First-principles data

According to hybrid DFT (HSE06), the (001) surface of orthorhombic Ca2SbF (Cmce) (outermost layer a half-occupied layer of Ca, subsurface F, from the bulk band edges) has an ionisation energy of 1.98 eV.

At the hybrid DFT (HSE06) level, the (101) surface of orthorhombic Li2CuO2 (Immm) (outermost layer a half-occupied layer of Cu, subsurface Li, from the bulk band edges) shows an ionisation energy of 6.01 eV.